Q: What does r2SCAN shifted to the HSE06 gap give for monoclinic KC2N3 (potassium dicyanamide) (P21/c)?
A: The refractive index for 589 nm light polarised at an angle of 20° to the a-axis is 1.47, the refractive index n along [010] at λ = 589 nm is 1.79 and the refractive index at 589 nm at 25° to the c axis is 2.08.

Task: estimate the r2SCAN+rVV10 result for triclinic F8H2NpTl (P-1).
Answer: saturation magnetisation μ_0M_s 0.13 T

Task: estimate the r²SCAN result for tetragonal Mg4Zr intermetallic (I4/mmm).
Answer: ρλ product along the least favorable axis 27.6 ×10⁻¹⁶ Ω m²

Q: What does r²SCAN give for Ti2Ru3As2 (R3m)?
A: The number of electrons in occupied 3d states per Ti atom is 2.8, the titanium 3d band centre (filled states only, valence band top at zero) is -2.51 eV, the number of electrons in occupied 4d states per Ru atom is 7.4, the ruthenium 4d band centre (filled states only, valence band top at zero) is -2.91 eV, the number of electrons in occupied 4s states per As atom is 1.5 and the arsenic 4s band centre (filled states only, valence band top at zero) is -12.58 eV.

Task: estimate the r2SCAN+rVV10 result for monoclinic CrNaP2Se6 (C2).
Answer: Curie–Weiss θ 67 K

Q: What does r2SCAN+U give for triclinic Fe2MgO6Sb (P1)?
A: The band gap pressure coefficient is -4.3 meV/GPa, the calculated ∂E_g/∂(ln V) is 0.75 eV, the calculated change in the smallest direct energy gap per unit volumetric strain is -3.58 eV, the normalized volume derivative of the magnetic moment, (V/M)(dM/dV) is 0.11 and the modulus of hydrostatic compression is 173 GPa.

Task: estimate the HSE result for orthorhombic LiBaScS3 (lithium barium scandium sulfide) (Cmcm).
Answer: calculated direct band gap 2.65 eV and calculated band gap in the presence of spin-orbit coupling 2.39 eV

Q: What does r²SCAN give for CaNp4O12 (C2/m)?
A: The d_NN(Np–O) is 1.93 Å and the d_NN(Ca–O) is 2.43 Å.

Q: What does r2SCAN+U give for triclinic ZnCo(HPO3)2·5H2O (P-1)?
A: The net magnetic moment μ is 0.11 μB/atom.

Q: What does r2SCAN+rVV10 give for monoclinic C18H18Br2N2 (P21/c)?
A: The density of states effective mass for electrons is 3.1 m₀, the conduction-band effective DOS at room temperature is 1.4e+20 cm⁻³, the energy offset of the second conduction band from the first is 0.00 eV, the effective mass of holes is 13 m₀, the hole DOS mass m_dh is 16 m₀ and the effective density of states at the valence band edge at room temperature is 1.6e+21 cm⁻³.

Task: estimate the r²SCAN result for Sr2Ni4Sn3Ge (P-4m2).
Answer: reflectance at 450 nm 40 %, reflectance at 550 nm 49 %, reflectance at 633 nm 59 % and reflectance at 650 nm 61 %

Q: What does r2SCAN+U give for Tl4VF7 (C2/m)?
A: The K/μ is 2.71, the longitudinal acoustic velocity is 2.41 km/s, the sound velocity v_T (shear mode) is 1.20 km/s, the average sound velocity is 1.34 km/s, the θ_D is 149 K and the minimal lattice thermal conductivity (k_min) is 0.37 W/mK.

Q: What does r2SCAN+rVV10 give for (NO)(BrOF4) (Pnma)?
A: The d_NN(N–O) is 1.08 Å, the d_NN(Br–O) is 1.58 Å and the d_NN(Br–F) is 1.88 Å.

Q: What does r²SCAN give for monoclinic ScTi5C6 (scandium titanium carbide) (C2/m)?
A: The width of the photon-energy range with hyperbolic dispersion is 0.00 eV and the average interband contribution to Im(ε) in the 800–2500 nm range is 29.

Q: What does r2SCAN+U give for monoclinic CaFe2O8P2 (C2/c)?
A: The ΔE to next VB (same spin) is 0.00 eV and the depth of the opposite-spin valence-band top below the VBM is 0.04 eV.

Q: What does r²SCAN give for orthorhombic CaPd5Sn3 intermetallic (Cmcm)?
A: The Bader volume averaged over Ca sites is 16.4 Å3, the Bader volume averaged over Pd sites is 20.5 Å3 and the Bader volume averaged over Sn sites is 22.9 Å3.

Task: estimate the r²SCAN result for tetragonal Sr2Ag3Zn4Sn intermetallic (P-4m2).
Answer: d_NN(Ag–Zn) 2.59 Å, d_NN(Zn–Sn) 2.73 Å and d_NN(Sr–Zn) 3.39 Å

Q: What does r²SCAN give for LaTaSi (P4/nmm)?
A: The d_NN(Ta–Si) is 2.69 Å and the d_NN(La–Si) is 3.11 Å.

Task: estimate the r²SCAN result for Y4ScZn5 (P4/mmm).
Answer: shear modulus μ 40.1 GPa, Young's modulus E 101 GPa, Poisson's ratio 0.26, volumetric mass density 5.54 g/cm^3, modulus of hydrostatic compression 68.5 GPa and universal anisotropy index A^U 0.59

Task: estimate the r²SCAN result for La2Pd8B (Amm2).
Answer: density of states at the Fermi energy 0.37 per eV per atom

Task: estimate the r²SCAN result for La2YScP4 (P2/m).
Answer: ħω_p 1.06 eV, r.m.s. Fermi speed 3.91 ×10⁵ m/s, ρ_0λ product 185 ×10⁻¹⁶ Ω m², plasma frequency along the direction where it is lowest 0.99 eV, Drude plasma energy (maximum over directions) 1.17 eV and best-axis ρλ 155 ×10⁻¹⁶ Ω m²

Q: What does r2SCAN+rVV10 give for monoclinic IrSbSe4 (C2/m)?
A: The bulk modulus is 40 GPa.

Task: estimate the r²SCAN result for cubic V6GaAs (vanadium gallium arsenide) (Pm-3).
Answer: number of electrons in occupied 3d states per V atom 4.0, occupied V 3d band center relative to the Fermi level -1.47 eV, number of electrons in occupied 4s states per Ga atom 1.2, occupied Ga 4s band center relative to the Fermi level -7.36 eV, number of electrons in occupied 4p states per Ga atom 2.8 and occupied Ga 4p band center relative to the Fermi level -2.75 eV

Task: estimate the HSE result for triclinic CaAg3Cl6 (calcium silver chloride) (P-1).
Answer: largest sphere-integrated Ag moment magnitude 0.39 Bohr magnetons and largest sphere-integrated Cl moment magnitude 0.12 Bohr magnetons